First-principles data

Calculations on the recoil ejection of Al from the surface of surface obtained by adding 10.9 O atoms per nm² to bare Al(111) (Al launched straight out along the surface normal, E_recoil = 9.519 eV, 9×Al-Al + 3×Al-O bonds, 0.68 Å under the highest atom, A = 0.83 nm², T = 0 K, one run) with r2SCAN molecular dynamics yield a local magnetic moment in the atomic spheres of the Al at 55.05 fs of 0.00 Bohr magnetons, a local magnetic moment in the atomic spheres of the Al at 66.6 fs of 0.00 Bohr magnetons, a local magnetic moment in the atomic spheres of the Al at 83.52 fs of 0.00 Bohr magnetons and a local magnetic moment in the atomic spheres of the Al at 104.52 fs of 0.10 Bohr magnetons. With r2SCAN molecular dynamics, we obtain for the recoil ejection of Al from the surface of reconstructed variant of OH-bearing amorphous Al2O3 (Al atom 3.04 Å below the topmost atom, with 4 Al-O bonds to the surface, 20.33 eV recoil along the outward surface normal, 1.11 nm² cell, 0 K, single trajectory) (remark: a learned potential made the glass) a local magnetic moment in the atomic spheres of the Al at 4.53 fs of 0.00 Bohr magnetons, a local magnetic moment in the atomic spheres of the Al at 9.34 fs of 0.00 Bohr magnetons, a local magnetic moment in the atomic spheres of the Al at 13.73 fs of 0.16 Bohr magnetons, a local magnetic moment in the atomic spheres of the Al at 19.75 fs of 0.20 Bohr magnetons, a local magnetic moment in the atomic spheres of the Al at 26.98 fs of 0.03 Bohr magnetons and a local magnetic moment in the atomic spheres of the Al at 33.96 fs of 0.00 Bohr magnetons.